Simulation summary

α-cristobalite SiO$_{2}$(101) slab with 4.9 single Si–OH groups per square nanometer of surface, reaction O-H* + Si2Cl6 + H2O → O-Si(SiCl3)Cl2* + HCl + H2O (first ligand exchange; SiCl3 = trichlorosilyl), periodic cell with a 1.63 nm² cross section by transition-state theory on HSE06-D3(BJ)//r²SCAN+rVV10 with a ωB97M-V cluster correction (remark: r2SCAN+rVV10 missed its lab check on barriers; the products lie above the transition state) -> decadic logarithm of the unimolecular rate constant (s⁻¹) for reaction of the adsorbed complex at 100 °C 4.0, decadic logarithm of the unimolecular rate constant (s⁻¹) for reaction of the adsorbed complex at 200 °C 5.4, decadic logarithm of the unimolecular rate constant (s⁻¹) for reaction of the adsorbed complex at 300 °C 6.3, decadic logarithm of the unimolecular rate constant (s⁻¹) for reaction of the adsorbed complex at 400 °C 6.9